Compound & Case & Functional & Outward normal displacement of Cl at t = 11.62 fs [angstrom] & Outward normal displacement of Cl at t = 23.69 fs [angstrom] & Outward normal displacement of Cl at t = 41.23 fs [angstrom] & Outward normal displacement of Cl at t = 63.87 fs [angstrom] & Outward normal displacement of Cl at t = 89.97 fs [angstrom] & Outward normal displacement of Cl at t = 117.18 fs [angstrom] \\
\hline
Si(111), with one Cl on each top Si atom & recoil ejection of Cl from the surface, kick 25° from the outward normal at a random open azimuth to the Cl atom, which has 1 Cl-Si bond to the surface and is outermost, 1.15 nm² cell at 0 K, one trajectory after a recoil of 5.496 eV & r2SCAN molecular dynamics & 0.54 & 1.01 & 1.53 & 2.04 & 2.54 & 3.04 \\